| Compound | Symmetry | Method | Nearest neighbours (Sb–O) [Å] | Nearest neighbours (Bi–O) [Å] | Nearest neighbours (Rb–O) [Å] |
|---|---|---|---|---|---|
| monoclinic Rb₂BiSbO₄ | C2 | r²SCAN | 1.96 | 2.09 | 2.82 |